Calculated properties

formula & symmetry & system & method & remark & relative energy E$_{rel}$ vs. the P63mc (form 1) polymorph [meV atom⁻¹] \\
\hline
3C-SiC & F-43m & - & LDA & doubtful: it includes the strain energy of another functional's geometry & 0.89 \\
wurtzite zinc sulfide & - & started as wurtzite & MACE-MPA-0 (machine-learned potential) & - & 4.57 \\